Computed values

Within CCSD(T)//ωB97X-D3(BJ), the gas-phase dissociative ionization e⁻ + tBuNHNH2 → (CH3)2CNHNH2 + CH3⁺ + 2 e⁻ (parent molecule: tert-butylhydrazine) is found to have a thermochemical threshold energy at 0 K of 13.29 eV.
the gas-phase reaction e + B(OH) → B⁺ + OH + 2e was studied in r²SCAN-D4//ωB97X-D3(BJ) (remark: not checked against measurements), where its thermochemical threshold energy at 0 K equals 15.40 eV.